According to PBEsol, Ga substituting for Al in V3Al (space group Pm-3n) (12.5% Ga) has an a-axis length of 4.762 angstrom, an average distance from the dopant site to its 12 nearest neighbors of 2.663 angstrom and a relative change in mean atomic volume of -0.171 %.
According to PBE+D3(BJ), hexagonal GaInS2 (space group P63mc) has an a-axis length of 3.720 angstrom, a c of 15.84 angstrom, a theoretical density of 4.350 g/cm3, a mean nearest-neighbour distance of 2.440 angstrom and an average interlayer spacing of 7.919 angstrom.
According to PBEsol, Al substituting for Ga (site 1 of 2) in TaGa3 (space group I4/mmm) (1 in 27) has an a-axis length of 3.794 angstrom, a c of 8.648 angstrom, an average distance from the dopant site to its 12 nearest neighbors of 2.809 angstrom and a relative change in mean atomic volume of -0.024 %.
At the PBE level, In substituting for Sn (site 2 of 2) in AgCuNiSn (space group Pmm2) (12.5% In) shows an a-axis length of 4.449 angstrom, a b-axis lattice constant of 5.470 angstrom, a c of 5.129 angstrom, an average distance from the dopant site to its 12 nearest neighbors of 2.826 angstrom and a relative change in mean atomic volume of -0.067 %.
At the PBEsol level, ZrTi2N3 (space group P-3m1) shows an a-axis length of 3.060 angstrom and a c of 7.492 angstrom.
At the PBE level, SnGe2 (space group P3m1) shows an a-axis length of 4.289 angstrom, a c of 10.52 angstrom, a theoretical density of 5.231 g/cm3, a mean nearest-neighbour distance of 2.590 angstrom and a closest contact distance among atoms other than hydrogen of 2.499 angstrom.
At the PBE level, wolframite-type TaScO4 shows an a-axis length of 4.840 angstrom, a b-axis lattice constant of 5.757 angstrom, a c of 5.157 angstrom, a theoretical density of 6.703 g/cm3, a mean nearest-neighbour distance of 1.969 angstrom and a lattice parameter β (conventional cell) of 91.38 °.
According to PBE+D3(BJ), a substitutional Sb impurity at the S site (SbS) (next to 3 Nb) in hexagonal WNbS4 (space group P-6m2) (25% Sb) has an a-axis length of 3.171 angstrom, a c of 13.06 angstrom, an average distance from the dopant site to its 3 nearest neighbors of 2.992 angstrom and a relative change in mean atomic volume of 5.367 %.
At the PBEsol level, a substitutional Sr impurity at the La site (SrLa) in rocksalt LaP (space group Fm-3m) (1 in 16) shows an a-axis length of 5.986 angstrom, an average distance from the dopant site to its 6 nearest neighbors of 3.055 angstrom and a relative change in mean atomic volume of 0.398 %.
At the r2SCAN level, hexagonal NbTa2C3 (space group P-6m2) shows an a-axis length of 3.710 angstrom and a c of 13.21 angstrom.
At the PBEsol level, tetragonal Zn3S2Se (space group I-4m2) (under -1.5% of biaxial strain in the (001) plane) shows an a-axis length of 3.794 angstrom and a c of 16.62 angstrom.
According to r2SCAN, SnPb2Mg3Se6 (space group C2/m) has an a-axis length of 7.079 angstrom, a b-axis lattice constant of 12.26 angstrom, a c of 7.215 angstrom, a theoretical density of 6.061 g/cm3, a mean nearest-neighbour distance of 2.840 angstrom and a lattice parameter β (conventional cell) of 109.1 °.
According to PBEsol, a nanosheet of PtSnSe4 has an a-axis length of 3.754 angstrom, a b-axis lattice constant of 6.486 angstrom, a mean nearest-neighbour distance of 2.539 angstrom, a thickness t measured between outermost atomic centres of 3.000 angstrom and an average distance from Se to its 3 nearest neighbors of 2.602 angstrom.
According to LDA, Ge9Si (space group R3m) has an a-axis length of 3.960 angstrom and a c of 48.35 angstrom.
At the PBEsol level, C substituting for N (next to 3 Ga and 1 In) in Ga6InAlN8 (space group P-42m) (6.25% C) shows an a-axis length of 4.534 angstrom, a c of 9.171 angstrom, an average distance from the dopant site to its 4 nearest neighbors of 2.015 angstrom and a relative change in mean atomic volume of 0.639 %.
At the PBE level, a substitutional Pb impurity at the Cu site (PbCu) (site 2 of 2) in tetragonal AlGaCu2Se4 (space group I-4) (1 in 8) shows an a-axis length of 5.778 angstrom, a c of 11.33 angstrom, an average distance from the dopant site to its 4 nearest neighbors of 2.879 angstrom and a relative change in mean atomic volume of 5.625 %.